Simulation summary

* As-doped Si₃Ge (P-4m2, 1.5×10²¹ cm⁻³, 4.17% of Si sites substituted), ordered alloy, periodic array of neutral dopants, site beside 2 Si and 2 Ge, at the undoped r2SCAN lattice, site symmetry mm2, no spin-orbit coupling: r²SCAN (remark: not checked against measurements; another form is close in energy, and other methods may prefer it) Fermi level relative to the conduction band minimum in the rigid-band model of the undoped host with the same number of electrons 0.539 eV, DOS at the Fermi level in the rigid-band approximation (undoped host, same electron density) 7e+21 per eV per cm³